{"formula": "P diffusion along the coincidence interface of Ru(0001) with Ti-terminated TiN(111)", "case": "matched at 16:13 surface cells, rotated by 13.9°, TiN strained by 0.3% and 0.3%", "xc": "DFT (r2SCAN)", "remark": "this method missed its lab check; an idealized interface", "energy of the substitutional P above the most stable state of P there [eV]": 0.00, "energy of the pair of substitutional P and a vacancy on Ru sites above the most stable state of P there [eV]": 1.36, "energy of the P interstitial or interstitialcy above the most stable state of P there [eV]": 2.24}